{"formula": "parallel bilayer of BN midway between Ab Bc and Ab Ca stacking", "case": "sites lettered from the bottom, anions in capitals", "xc": "RPA@PBEsol on r2SCAN+rVV10 geometries", "remark": "not checked against measurements; sensitive to the layer spacing, which this method didn't relax", "energy relative to Ab Bc stacking [meV per unit cell]": 4.79}